## Co(CO)3(NO)* on Al/Co-terminated CoAl(110) with Co* preadsorbed at 17.6 nm⁻², 0.91 nm² cell
rev-vdW-DF2 results
remark: it may split as it lands
minimum Co-Co bond length between adsorbate and surface: 2.35 angstrom
d_min(C–Co), adsorbate C to surface Co: 1.88 angstrom
d_min(O–Co), adsorbate O to surface Co: 1.98 angstrom
d_min(N–Co), adsorbate N to surface Co: 1.79 angstrom
longest Co-C bond length in the adsorbate: 1.92 angstrom
longest C-O bond length in the adsorbate: 1.29 angstrom